Simulation summary

Q: What does Boltzmann equation in r2SCAN give for Zn4PdO5 [P42/mmc] (temperature: 300, grain: 20)?
A: The directionally averaged lattice thermal conductivity κ_L at 300 K from the r2SCAN phonon BTE is 27.38 W/mK, the κ_lat along the lowest-conductivity axis (T = 300 K, BTE, r²SCAN) is 17.14 W/mK, the r2SCAN Boltzmann-transport lattice thermal conductivity anisotropy (highest/lowest direction) at 300 K is 1.90, the average frequency-normalised phonon linewidth at 300 K (Boltzmann transport, r2SCAN) is 0.67 %, the relative coherence contribution to the lattice thermal conductivity at 300 K (BTE, r2SCAN) is 1.46 % and the r2SCAN orientationally averaged lattice thermal conductivity κ_lat for 20 nm grains at 300 K is 7.8 W/mK.

Q: What does B3LYP give for Li2ZnAl2(CN2)5 [C2221]?
A: The computed direct gap E_g^dir is 4.13 eV, the D_calc is 2.69 g/cm3 and the decomposition energy (negative if stable) is 94 meV per atom.

Task: estimate the r2SCAN, from the optical spectrum result for BaLaCu2O6 [Fm-3m].
Answer: plasma frequency of the Drude term 4.47 eV

As measured, AlN (P63mc) has a shear modulus of 127 GPa (ceramic, hot pressed, 1% porosity) and a Young's modulus of 350 GPa (typical value).
Q: What does r2SCAN give for rock-salt AlN?
A: The shear modulus is 240 GPa and the elastic modulus (E) is 558 GPa.

Q: What does r2SCAN give for the (10-10) surface of Y3NiRh2 [P-3m1] (without spin polarization)?
A: The surface energy per unit area is 1.32 J/m².

Q: What does r2SCAN give for the (001) surface of Ba3Zr2O7 [I4/mmm]?
A: The valence band maximum below the vacuum level is 4.04 eV.

Q: What does r2SCAN give for the (1 1 0) surface of ThSi2-type BaGe2?
A: The work function is 3.13 eV.

Task: estimate the r2SCAN+U result for the (0 0 1) surface of Cd2NiO4 [P4122] (without spin polarization).
Answer: surface energy per unit area 1.04 J/m²